formula & space group & case & method & remark & isotropic ⁶⁹Ga hyperfine coupling a [MHz] & axial ⁶⁹Ga hyperfine coupling b (A∥ = a + 2b) [MHz] \\
\hline
wurtzite GaN & P63mc & Si on Ga's site next to a vacancy of Ga, charge -1, spin 1/2, about C1 symmetry, nucleus: Ga with 4 N at 1.92 to 1.96 Å, 1.92 Å from the atom with the most spin, the lower in isotropic coupling's size of 2 such & HSE06 & the isotropic part lacks core polarization & -102 & 1.04 \\